Calculations on ScPt2Pb (Fm-3m) with HSE06 hybrid DFT yield a lowest q = 0 optical phonon frequency ν_opt (minus sign if imaginary) of 40.17 cm⁻¹.

With r2SCAN meta-GGA, we obtain for Ta2O5 (tantalum pentoxide) (Cmmm) (sheared by +4.5% between the [001] and [100] axes) a lowest q = 0 optical phonon frequency ν_opt (minus sign if imaginary) of -34.90 cm⁻¹, a relative permittivity εr (electronic contribution, averaged over directions) of 4.896 and a directionally averaged long-wavelength refractive index of 2.213. In experiments on unstrained Ta2O5 (phase not stated), the electronic permittivity is 4.8 and the refractive index is 2.27 (at 488 nm).

With r2SCAN meta-GGA, we obtain for RbScTe2 (R-3m) (uniaxial [1-100] strain of -1%) a lowest q = 0 optical phonon frequency ν_opt (minus sign if imaginary) of 67.35 cm⁻¹, a relative permittivity εr (electronic contribution, averaged over directions) of 6.919 and a directionally averaged long-wavelength refractive index of 2.630.

With DFT (PBEsol), we obtain for La2Ga2TeSe3 (Pm) a lowest q = 0 optical phonon frequency ν_opt (minus sign if imaginary) of 59.94 cm⁻¹.